Formula, Space group, Functional, Result
Tl2MnTeO6, "P-31c, #163", DFT (r2SCAN), V/N 17.4 Å^3/atom
CsSb2Se4, "C2/m, #12", DFT (r2SCAN), formation enthalpy -0.51 eV per atom